Compound & Space group & Case & Functional & Remark & Result \\
\hline
W2MnI8 & C2/m, #12 & - & r2SCAN+U+rVV10 & the magnetic order is undecided & net magnetic moment μ 0.00 μB/atom \\
ZnNH (zinc imide) & Cc, #9 & - & G0W0 with the Wannier-Mott model (from r2SCAN) & - & lowest direct exciton energy (G0W0+BSE) 2.41 eV \\
MgMoO3(SeO3) & P21 & - & r2SCAN+U & - & theoretical density 3.78 g/cm3; energy above the lowest-energy combination of other phases 82 meV per atom \\
Bi3Mn2BaK & I4/mmm, #139 & - & DFT-r2SCAN & - & net magnetic moment μ 0.00 μB/atom \\
MnCoGe2 & P21 & - & DFT-r2SCAN & - & theoretical density 8.26 g/cm3; energy above the lowest-energy combination of other phases 171 meV per atom; atomisation energy per atom 3.93 eV atom⁻¹; total density of states (TDOS) at EF 0.48 per eV per atom \\
YPt4Ga & P-6m2 & - & DFT-r2SCAN & - & ΔEf -0.80 eV atom⁻¹ \\
Ir7Hf4Si6 & Im-3m, #229 & - & DFT-PBE & - & theoretical density 14.05 g/cm3; atomisation energy per atom 7.10 eV atom⁻¹; total density of states (TDOS) at EF 0.21 per eV per atom \\
TaCuRb2Se4 & F222, #22 & - & r2SCAN+rVV10 & - & ΔEf -1.11 eV atom⁻¹ \\
CdCaSrSb2 & Cmc2_1, #36 & - & r2SCAN+rVV10 & - & theoretical density 5.20 g/cm3; atomisation energy per atom 3.24 eV atom⁻¹ \\
Fe2SiO4 & R3m & - & a test of r2SCAN's magnetic order (no splitting calculated) & - & HSE06 mean altermagnetic band splitting 0.000 eV \\
PbFCl-type calcium fluorobromide & - & - & DFT-PBE & - & theoretical density 3.34 g/cm3; energy above the lowest-energy combination of other phases 1 meV per atom; atomisation energy per atom 4.48 eV atom⁻¹ \\
ZnSO4 (zinc sulfate) & P-1, #2 & - & an optimally tuned hybrid with spin-orbit coupling & - & theoretical band gap Eg 9.91 eV \\
La4Te3I & C2/m, #12 & - & DFT-r2SCAN & - & volume 37.1 Å3/atom \\
MnInO3 (indium manganite) & Cc, #9 & double counting: following, kelvin: 600 & PBEsol+DMFT at 600 K, paramagnetic & - & paramagnetic bandgap Eg calculated with DMFT 1.3 eV; largest screened local moment along one axis from paramagnetic DMFT 3.9 μB; max. local √⟨m_z²⟩ (DMFT) 4.00 μB \\
KSnI3 (potassium tin iodide) & Pnma, #62 & - & DFT-r2SCAN & - & theoretical band gap Eg 1.22 eV \\
ZrNbGa & P4/nmm & - & DFT-r2SCAN & - & net magnetic moment μ 0.00 μB/atom \\
Cu3Au-type Pt3Mg & - & - & DFT-r2SCAN & - & theoretical density 16.70 g/cm3; energy above the lowest-energy combination of other phases -64 meV per atom; atomisation energy per atom 5.31 eV atom⁻¹; total density of states (TDOS) at EF 0.94 per eV per atom \\
HfTiN2Cl2 & P2/c & - & DD-r2SCANH with spin-orbit coupling & - & theoretical band gap Eg 2.65 eV \\
Ir2LaB2 & Fddd, #70 & - & DFT-PBE & - & bulk modulus K 186 GPa \\
K3Mg4Se4Br3 & Cmc21 & - & r2SCANh & - & volume 30.9 Å3/atom \\
AuAg3P6 & P-1, #2 & - & DFT-r2SCAN & - & r2SCAN-calculated ε_inf 13.34 \\
AlTl2KF6 & Fm-3m, #225 & - & DFT-PBE & - & theoretical density 5.67 g/cm3; energy above the lowest-energy combination of other phases -13 meV per atom; atomisation energy per atom 4.26 eV atom⁻¹ \\
Rb2Mn2O11Se2 & R3, #146 & - & r2SCAN+U & - & ΔEf -1.30 eV atom⁻¹ \\
Cu9O8 & P-1, #2 & species: O2, start: crystal & DFT-r2SCAN & the crystal is unstable & energy liberated on incorporation of O2 4.66 eV per molecule \\